First-principles data

Crystal	Space group	Method	Highest infrared-active longitudinal optical mode frequency [1/cm]
RbGdS$_{2}$	R$\bar{3}$m	r2SCAN+rVV10 and HSE06	293